Calculated properties

| Compound | Space group | Case | Functional | Remark | Result |
|---|---|---|---|---|---|
| amorphous Si3N4 with 4.3 NH2 and 4.3 NH per nm² | - | reaction Ru(PhEt)(Et-chd) → Ru(PhEt)* + Et-chd (Ru(PhEt)(Et-chd) = (1-ethyl-1,4-cyclohexadiene)(ethylbenzene)ruthenium) at a full inhibitor layer of acetic acid (bound by AcOH + NH2* → C2H3O2* + NH3; 4.3 per nm²), 1.16 nm² cell | HSE06-D3(BJ)//r2SCAN+rVV10 | not checked against measurements; a spectator ligand has slipped on or left its metal; its edge-sharing tetrahedra may be unusually reactive; one patch of a glass that a learned potential made; the separated products may be too high; the slab has a lower form | reaction energy including product desorption, relative to the separated reactants 1.90 eV |
| CaF<sub>2</sub> | No. 225 | calcium vacancy (V<sub>Ca</sub>), in its lowest form at each charge | HSE06 hybrid DFT | not checked against measurements | rate of change of the formation energy with equibiaxial tensile strain in (001), charge -2, Fermi level at the top of the valence band -144 meV/%; dE_f/dε (uniaxial stress ∥ [110], tensile ε > 0, q = -2, E<sub>F</sub> = E<sub>VBM</sub>) -37 meV/% |
| freestanding monolayer h-BN with W substituted at the B site | - | - | r2SCAN+rVV10 | the conduction band edge is a weakly bound state; such values missed their lab check | charge-state transition level (2+/+) under the CBM 6.71 eV; charge-state transition level (+/0) under the CBM 4.25 eV; charge-state transition level (0/-) under the CBM 0.64 eV |
| Ru(acac)3 on Ru(0001) precovered with 13.2 × 10¹⁴ Al atoms/cm² | - | 1.59 nm² cell, acac: acetylacetonate | rev-vdW-DF2 | the search may have missed a lower arrangement of the layer | net adsorbate charge (Bader partitioning of the electron density) -0.08 e; adsorbate-induced work function change -0.55 eV; largest harmonic frequency of the adsorbed species 3106 1/cm |